DFT results

CsPuBr2Cl6 (P-1, #2) was studied in r2SCAN+rVV10, where its electron DOS mass mde equals 21 m₀, its conduction-band effective DOS at 300 K equals 2.4e+21 cm^-3, its splitting between the lowest CB and the next like-spin CB equals 0.18 eV, its spin splitting between the conduction band edges equals 0.56 eV, its hole effective mass equals 5.4 m₀ and its valence-band density-of-states effective mass equals 3.8 m₀. Within DFT-r2SCAN, barysilite-type Pb3Si2O7 is found to have an electron DOS mass mde of 1.4 m₀, a conduction-band effective DOS at 300 K of 4.2e+19 cm^-3, an energy separation to the next conduction band of 0.14 eV, a hole effective mass of 2.0 m₀, a valence-band density-of-states effective mass of 2.0 m₀ and a valence-band effective DOS at 300 K of 7e+19 cm^-3. Within r2SCAN+U, LiSrWF8 (I-4, #82) is found to have an electron DOS mass mde of 5.5 m₀, a conduction-band effective DOS at 300 K of 3.3e+20 cm^-3, a splitting between the lowest CB and the next like-spin CB of 1.26 eV, a spin splitting between the conduction band edges of 0.46 eV, a hole effective mass of 26 m₀ and a valence-band density-of-states effective mass of 15 m₀. TlPbSeI (R3m) was studied in r2SCAN+rVV10, where its electron DOS mass mde equals 1.1 m₀, its conduction-band effective DOS at 300 K equals 2.9e+19 cm^-3, its energy separation to the next conduction band equals 1.54 eV, its hole effective mass equals 0.36 m₀, its valence-band density-of-states effective mass equals 0.35 m₀ and its valence-band effective DOS at 300 K equals 5.1e+18 cm^-3. HoBi2O4Br (P4/mmm, #123) was studied in DFT-r2SCAN, where its electron DOS mass mde equals 0.28 m₀, its conduction-band effective DOS at 300 K equals 3.7e+18 cm^-3, its energy separation to the next conduction band equals 2.05 eV, its hole effective mass equals 0.98 m₀, its valence-band density-of-states effective mass equals 1.9 m₀ and its valence-band effective DOS at 300 K equals 6.5e+19 cm^-3. Within DFT-r2SCAN, Li4Ca3Ge2N6 (C2/m) is found to have an electron DOS mass mde of 1.8 m₀, a conduction-band effective DOS at 300 K of 5.8e+19 cm^-3, an energy separation to the next conduction band of 0.75 eV, a hole effective mass of 1.1 m₀, a valence-band density-of-states effective mass of 2.0 m₀ and a valence-band effective DOS at 300 K of 7.3e+19 cm^-3. Within DFT-r2SCAN, Cs2Rb2P2O7 (C2/m, #12) is found to have an electron DOS mass mde of 0.44 m₀, a conduction-band effective DOS at 300 K of 7.4e+18 cm^-3, an energy separation to the next conduction band of 0.99 eV, a hole effective mass of 12 m₀, a valence-band density-of-states effective mass of 12 m₀ and a valence-band effective DOS at 300 K of 1.1e+21 cm^-3. RbAu2F7 (C2/c, #15) was studied in DFT-r2SCAN, where its electron DOS mass mde equals 11 m₀, its conduction-band effective DOS at 300 K equals 9e+20 cm^-3, its energy separation to the next conduction band equals 0.06 eV, its hole effective mass equals 4.9 m₀, its valence-band density-of-states effective mass equals 4.9 m₀ and its valence-band effective DOS at 300 K equals 2.7e+20 cm^-3. Within r2SCAN+rVV10, C14H14Br2N6O (P-1, #2) is found to have an electron DOS mass mde of 7.5 m₀, a conduction-band effective DOS at 300 K of 5.2e+20 cm^-3, an energy separation to the next conduction band of 0.02 eV, a hole effective mass of 12 m₀, a valence-band density-of-states effective mass of 9.0 m₀ and a valence-band effective DOS at 300 K of 6.8e+20 cm^-3. NaTl3(SeO3)2 (P-3m1, #164) was studied in DFT-r2SCAN, where its electron DOS mass mde equals 2.6 m₀, its conduction-band effective DOS at 300 K equals 1e+20 cm^-3, its energy separation to the next conduction band equals 0.12 eV, its hole effective mass equals 1.9 m₀, its valence-band density-of-states effective mass equals 5.7 m₀ and its valence-band effective DOS at 300 K equals 3.4e+20 cm^-3. Within DFT-r2SCAN, SrMgH4 (Cmc21) is found to have an electron DOS mass mde of 1.6 m₀, a conduction-band effective DOS at 300 K of 5e+19 cm^-3, an energy separation to the next conduction band of 0.50 eV, a hole effective mass of 0.91 m₀, a valence-band density-of-states effective mass of 0.88 m₀ and a valence-band effective DOS at 300 K of 2.1e+19 cm^-3. Within r2SCAN+rVV10, Cs2P3 (Fddd, #70) is found to have an electron DOS mass mde of 3.4 m₀, a conduction-band effective DOS at 300 K of 1.6e+20 cm^-3, an energy separation to the next conduction band of 0.01 eV, a hole effective mass of 4.5 m₀, a valence-band density-of-states effective mass of 9.3 m₀ and a valence-band effective DOS at 300 K of 7.1e+20 cm^-3.